Task: estimate the r2SCAN result for rhombohedral Zr$_8$N$_5$ (R-3m, rhombohedral).
Answer: density 6.83 g/cm³, energy above competing phases 32 meV/atom, cohesive energy 6.87 eV/atom and states at Fermi level 0.53 per eV per atom

Task: estimate the r2SCAN result for Ba2Ag3InSn4 (P-4m2).
Answer: density 7.05 g/cm³, energy above competing phases 4 meV/atom, cohesive energy 3.24 eV/atom and states at Fermi level 0.33 per eV per atom

Task: estimate the r2SCAN+U result for orthorhombic CrO$_2$ (Pnma, orthorhombic).
Answer: density 4.47 g/cm³, energy above competing phases 76 meV/atom and states at Fermi level 0.14 per eV per atom
Experimentally, CrO2 (tetragonal, P42/mnm) has a density of 4.89 g/cm³ (298 K).

Task: estimate the r2SCAN result for hexagonal GaV$_2$C (P6$_3$/mmc, hexagonal).
Answer: density 6.48 g/cm³, energy above competing phases -59 meV/atom, cohesive energy 5.54 eV/atom and states at Fermi level 0.58 per eV per atom
As measured, it has a density of 6.39 g/cm³ (theoretical density from lattice parameters).

Q: What does r2SCAN+rVV10 give for zircon-type VScO$_4$?
A: The density is 3.81 g/cm³, the energy above competing phases is -81 meV/atom and the cohesive energy is 6.61 eV/atom.
Measurements on it find a density of 3600 kg/m³.

Q: What does rev-vdW-DF2 give for tetragonal Bi$_2$OS$_2$ (P4/nmm, tetragonal)?
A: The density is 7.51 g/cm³ and the energy above competing phases is -7 meV/atom.

Q: What does r2SCAN give for tetragonal In$_2$PuSb (P4/mmm, tetragonal)?
A: The density is 9.67 g/cm³, the energy above competing phases is -4 meV/atom, the cohesive energy is 3.18 eV/atom and the states at Fermi level is 0.62 per eV per atom.

Q: What does r2SCAN give for cubic Co$_4$MnHf (F-43m, cubic)?
A: The density is 10.12 g/cm³, the energy above competing phases is -24 meV/atom, the cohesive energy is 5.01 eV/atom and the states at Fermi level is 1.07 per eV per atom.

Task: estimate the r2SCAN result for orthorhombic Rh$_2$La$_3$Ge$_3$ (Cmcm, orthorhombic).
Answer: density 7.58 g/cm³, energy above competing phases 61 meV/atom, cohesive energy 5.21 eV/atom and states at Fermi level 0.61 per eV per atom

Task: estimate the r2SCAN+rVV10 result for monoclinic SnSrGeO$_5$ (C2/c, monoclinic).
Answer: density 5.57 g/cm³, energy above competing phases -24 meV/atom and cohesive energy 5.33 eV/atom

Q: What does r2SCAN give for orthorhombic HgAuCs$_2$ (Amm2, orthorhombic)?
A: The density is 6.18 g/cm³, the energy above competing phases is -6 meV/atom, the cohesive energy is 1.63 eV/atom and the states at Fermi level is 0.56 per eV per atom.

Q: What does r2SCAN+rVV10 give for orthorhombic InAgS$_2$?
A: The density is 4.91 g/cm³, the energy above competing phases is -9 meV/atom and the cohesive energy is 3.55 eV/atom.
As measured, InAgS2 (chalcopyrite, I-42d) has a density of 5 g/cm³ (low-temperature form).

Q: What does r2SCAN give for orthorhombic Pd$_2$Mg (Pnma, orthorhombic)?
A: The density is 8.60 g/cm³, the energy above competing phases is -13 meV/atom, the cohesive energy is 3.89 eV/atom and the states at Fermi level is 0.20 per eV per atom.

Q: What does r2SCAN give for rock-salt TiO?
A: The density is 5.36 g/cm³, the energy above competing phases is 293 meV/atom, the cohesive energy is 6.27 eV/atom and the states at Fermi level is 0.53 per eV per atom.
Measurements on TiO (Fm-3m) find a density of 4.93 g/cm³ (NaCl type, vacancies on both sublattices) and a cohesive energy of 6.4335 eV per atom (cubic, 0 K).

Q: What does r2SCAN give for double perovskite WCa$_3$O$_6$?
A: The density is 5.18 g/cm³, the energy above competing phases is 8 meV/atom and the cohesive energy is 6.19 eV/atom.

Q: What does r2SCAN give for tetragonal V$_2$La$_3$N$_6$ (I4/mmm, tetragonal)?
A: The density is 6.58 g/cm³, the energy above competing phases is -141 meV/atom, the cohesive energy is 6.06 eV/atom and the states at Fermi level is 0.25 per eV per atom.

Q: What does r2SCAN give for BaZn(BO3)F (P-6)?
A: The density is 4.89 g/cm³, the energy above competing phases is 8 meV/atom and the cohesive energy is 5.54 eV/atom.

Q: What does r2SCAN+rVV10 give for rock-salt LaSb?
A: The density is 6.21 g/cm³, the energy above competing phases is -270 meV/atom, the cohesive energy is 5.03 eV/atom and the states at Fermi level is 0.07 per eV per atom.
In the lab, it shows a cohesive energy of 913 kJ/mol (heats of formation).

Q: What does r2SCAN give for orthorhombic Th$_5$GeSe$_4$ (Immm, orthorhombic)?
A: The density is 9.63 g/cm³, the energy above competing phases is 5 meV/atom, the cohesive energy is 5.97 eV/atom and the states at Fermi level is 0.64 per eV per atom.

Task: estimate the r2SCAN result for MgCu4In (F-43m).
Answer: density 7.66 g/cm³, energy above competing phases -22 meV/atom, cohesive energy 3.40 eV/atom and states at Fermi level 0.43 per eV per atom

Task: estimate the r2SCAN result for tetragonal ordered Ta$_{0.6}$Nb$_{0.4}$ (I4/mmm, tetragonal).
Answer: density 13.43 g/cm³, energy above competing phases 9 meV/atom, cohesive energy 7.34 eV/atom and states at Fermi level 1.33 per eV per atom

Task: estimate the r2SCAN result for TiWSe (P4/nmm).
Answer: density 9.56 g/cm³, energy above competing phases 112 meV/atom, cohesive energy 5.80 eV/atom and states at Fermi level 0.55 per eV per atom

Task: estimate the r2SCAN result for orthorhombic In$_3$Sr$_4$Ge (Pmm2, orthorhombic).
Answer: density 4.65 g/cm³, energy above competing phases 22 meV/atom, cohesive energy 2.88 eV/atom and states at Fermi level 0.27 per eV per atom

Q: What does r2SCAN give for hexagonal Hg$_6$LuCa (P-6m2, hexagonal)?
A: The density is 12.57 g/cm³, the energy above competing phases is 5 meV/atom, the cohesive energy is 1.52 eV/atom and the states at Fermi level is 0.48 per eV per atom.

Task: estimate the r2SCAN+rVV10 result for triclinic W$_2$CuBiO$_8$ (P-1, triclinic).
Answer: density 8.14 g/cm³, energy above competing phases 33 meV/atom and cohesive energy 5.77 eV/atom

Q: What does r2SCAN+rVV10 give for monoclinic Hg$_2$Ge$_2$As$_3$P (C2, monoclinic)?
A: The density is 6.86 g/cm³, the energy above competing phases is 44 meV/atom, the cohesive energy is 2.78 eV/atom and the states at Fermi level is 0.00 per eV per atom.

Q: What does r2SCAN give for orthorhombic Ga$_2$Y$_4$O (Cmce, orthorhombic)?
A: The density is 5.26 g/cm³, the energy above competing phases is 69 meV/atom, the cohesive energy is 4.89 eV/atom and the states at Fermi level is 0.24 per eV per atom.

Task: estimate the rev-vdW-DF2 result for Ga2TeS2 (I41md).
Answer: density 4.27 g/cm³ and energy above competing phases -13 meV/atom

Task: estimate the r2SCAN result for monoclinic Zr$_5$ScN$_6$ (C2/m, monoclinic).
Answer: density 6.79 g/cm³, energy above competing phases 6 meV/atom, cohesive energy 7.09 eV/atom and states at Fermi level 0.28 per eV per atom

Task: estimate the r2SCAN+rVV10 result for orthorhombic Bi$_3$Sc$_4$Se (Cmmm, orthorhombic).
Answer: density 7.31 g/cm³, energy above competing phases 38 meV/atom, cohesive energy 4.46 eV/atom and states at Fermi level 0.33 per eV per atom

Task: estimate the r2SCAN+rVV10 result for Y3Al2Sn2 (Immm).
Answer: density 5.26 g/cm³, energy above competing phases 63 meV/atom, cohesive energy 4.62 eV/atom and states at Fermi level 0.59 per eV per atom

Q: What does r2SCAN give for triclinic NiNa$_3$O$_3$ (P-1, triclinic)?
A: The density is 3.10 g/cm³, the energy above competing phases is 15 meV/atom and the cohesive energy is 3.72 eV/atom.